First-principles data

[ωB97M-V/SMD//B3LYP-D4 with no outer waters] [Hg(C2H8N2)(H2O)3]²⁺(aq), distorted square pyramidal, singlet, ligand bound by 2 amine N; ligand, in any protonation state: ethylenediamine: intrinsic atomic orbital partial charge on mercury = 1.44 e, intrinsic atomic orbital charge on the ethylenediamine ligand = 0.35 e, mean net charge per inner-sphere water molecule in the intrinsic atomic orbital basis = 0.07 e, IAO partial charge of the most positively charged hydrogen atom = 0.443 e
[ωB97M-V/SMD//B3LYP-D4 with no outer waters] Hg(C5H7O2)(H2O)⁺ (aq), linear, singlet, ligand bound by 1 C; ligand, in any protonation state: acetylacetonate: intrinsic atomic orbital partial charge on mercury = 1.25 e, intrinsic atomic orbital charge on the acetylacetonate ligand = -0.41 e, sum of IAO atomic charges over the coordinated water molecule = 0.16 e, IAO partial charge of the most positively charged hydrogen atom = 0.459 e